First-principles data

Ni2Al3 intermetallic (space group P-3m1, #164), H_i diffusion by r2SCAN+rVV10 on rescaled r2SCAN geometries (remark: not checked against measurements) → migration energy E_m within the (001) plane excluding ZPE 0.64 eV, ZPE-corrected (001) in-plane migration barrier (ZPE from r2SCAN) 0.62 eV